Formula & Symmetry & System & Functional & IP [eV] \\
\hline
tetragonal ZnCd$_{2}$Hg$_{2}$Te$_{5}$ & I-4m2 & (001) surface plane, top layer a half layer of Hg, then Te and Cd, from the bulk band edges & HSE06 & 5.22 \\
ilmenite TiNiO$_{3}$ & - & (0001) surface plane, top layer Ni, then 3 O, from the bulk band edges & r²SCAN+U & 5.71 \\
rhombohedral HgMgS$_{2}$ & R3m & (01-18) surface plane, top layer HgMgS2, then HgMgS2, from the bulk band edges & HSE06 & 6.42 \\
CaPdF4 & I4/mcm & (100) surface, ending in 2 F over CaPd, from the bulk band edges & HSE06 & 8.11 \\